Computed values

Q: What does r²SCAN, from the optical spectrum give for YIrP (I4₁md, #109) (wavelength: 1240, thickness: 10)?
A: The ω_p,intra is 3.83 eV.

Task: estimate the r²SCAN, from the optical spectrum result for 1T-LiTiS₂.
Answer: ω_p,intra 2.31 eV

Task: estimate the r²SCAN, from the optical spectrum result for ZnAl (P63/mmc).
Answer: ω_p,intra 9.33 eV

Task: estimate the r²SCAN, from the optical spectrum result for BaIn₂Ga₂ (I4/mmm, #139) (wavelength: 633, thickness: 10).
Answer: ω_p,intra 4.09 eV

Task: estimate the r²SCAN+rVV10, from the optical spectrum result for CuSe (P6̄m2, #187).
Answer: ω_p,intra 3.34 eV

Q: What does r²SCAN, from the optical spectrum give for Pt₂ZrAl (P6₃/mmc, #194)?
A: The ω_p,intra is 4.22 eV.

Q: What does r²SCAN, from the optical spectrum give for AlB2-type HfB₂?
A: The ω_p,intra is 4.82 eV.

Q: What does r²SCAN+rVV10, from the optical spectrum give for CaB₃C₃ (P6̄2m, #189)?
A: The ω_p,intra is 4.50 eV.

Q: What does r²SCAN, from the optical spectrum give for Mg5Pd8Pt11 (P4/mmm)?
A: The ω_p,intra is 3.29 eV.

Q: What does r²SCAN, from the optical spectrum give for Hf2NiBeSi2 (P-6m2)?
A: The ω_p,intra is 4.54 eV.

Q: What does PBE, from the optical spectrum give for ScCrC2 (P63/mmc) (wavelength: 633, thickness: 10)?
A: The ω_p,intra is 5.08 eV.

Q: What does r²SCAN, from the optical spectrum give for Mo3SiP2 (P-62m) (wavelength: 633, thickness: 10)?
A: The ω_p,intra is 4.52 eV.

Q: What does r²SCAN, from the optical spectrum give for CrB-type ScSi (Cmcm)?
A: The ω_p,intra is 4.00 eV.

Task: estimate the r²SCAN, from the optical spectrum result for ThGe₂ (Cmcm, #63).
Answer: ω_p,intra 3.41 eV

Q: What does PBEsol, from the optical spectrum give for SrZn₂Sn₂ (I4/mmm, #139) (wavelength: 800, thickness: 10)?
A: The ω_p,intra is 5.30 eV.

Task: estimate the r²SCAN, from the optical spectrum result for BaGe3 (I4/mmm).
Answer: ω_p,intra 4.31 eV

Task: estimate the r²SCAN, from the optical spectrum result for Ag₄₄O₁₅ (P4̄2m, #111) (wavelength: 555, thickness: 200).
Answer: ω_p,intra 2.35 eV

Task: estimate the r²SCAN+rVV10, from the optical spectrum result for HfTiCCl₂ (P3̄m1, #164).
Answer: ω_p,intra 2.75 eV

Q: What does r²SCAN, from the optical spectrum give for BaLuPd₂P₂ (P6₃/mmc, #194)?
A: The ω_p,intra is 3.85 eV.

Task: estimate the r²SCAN+rVV10, from the optical spectrum result for YPtSi (Pnma, #62).
Answer: ω_p,intra 4.17 eV

Q: What does r²SCAN, from the optical spectrum give for CaPt2Ga7 (I4/mmm)?
A: The ω_p,intra is 5.73 eV.

Q: What does r²SCAN, from the optical spectrum give for C15 ZrV2 (Fd-3m)?
A: The ω_p,intra is 3.39 eV.

Task: estimate the r²SCAN, from the optical spectrum result for BiGeTe (P4/nmm, #129) (wavelength: 250, thickness: 10).
Answer: ω_p,intra 4.34 eV

Q: What does r²SCAN, from the optical spectrum give for CaPo₆Te₂ (P4/nmm, #129)?
A: The ω_p,intra is 7.47 eV.